Calculated properties

YAuSe2 (space group Ima2) | DFT-r2SCAN | Eg (r2SCAN, no SOC) 1.08 eV
BaSrNF (space group R3m) | DFT-r2SCAN | Eg (r2SCAN, no SOC) 2.24 eV
ordered RbI0.5Br1.5 (space group P4_2/nmc) | DFT-r2SCAN | Eg (r2SCAN, no SOC) 1.66 eV
CdHfBr6 (space group P-31c) | DFT-r2SCAN | Eg (r2SCAN, no SOC) 3.31 eV
Rb2Mo3O10 (space group C2/c) | DFT-r2SCAN | Eg (r2SCAN, no SOC) 3.80 eV
SrPt(PO4)2 (space group C2/m) | DFT-r2SCAN | Eg (r2SCAN, no SOC) 2.07 eV
ordered MgTe0.75Se0.25 (space group P-4m2) | DFT-r2SCAN | Eg (r2SCAN, no SOC) 2.82 eV
C26H22Ag2F14O4S2 (space group P-1) | DFT-r2SCAN | Eg (r2SCAN, no SOC) 3.40 eV
Mg3Zn3As4 (space group Cm) | DFT-r2SCAN | Eg (r2SCAN, no SOC) 0.71 eV
RbAgCeF6 (space group P312) | DFT-r2SCAN | Eg (r2SCAN, no SOC) 1.17 eV
Fr3LuF6 (space group I4/m) | DFT-r2SCAN | Eg (r2SCAN, no SOC) 5.30 eV
PtScTaO6 (space group P4_2nm) | DFT-r2SCAN | Eg (r2SCAN, no SOC) 1.45 eV